Computed values

When a V_O-Sr_Zr pair in monoclinic zirconium oxide (charge -1, spin 1/2, on the O site with 3 Zr at a mean 2.09 Å, about C1 symmetry) is calculated with PBEsol on HSE06 geometries, the sum of O atomic spin populations is 0.30 electrons, the sum of Sr atomic spin populations is 0.14 electrons and the sum of Zr atomic spin populations is 0.56 electrons.
We ran r2SCAN on HSE06 geometries on a V_O-Zn_Sn pair in rutile stannic oxide (space group P42/mnm, No. 136) (charge +1, spin 1/2, about Cs symmetry) and found that its sum of O atomic spin populations is 1.02 electrons, its sum of Sn atomic spin populations is -0.02 electrons and its sum of Zn atomic spin populations is -0.01 electrons.